1. Cd8Se3STe4 in P3m1, no. 156: DFT (PBE) (remark: doubtful: it includes the strain energy of another functional's geometry) E_mix (ref. Cd2STe and Cd2SeTe, both P3m1) 0.076 meV atom⁻¹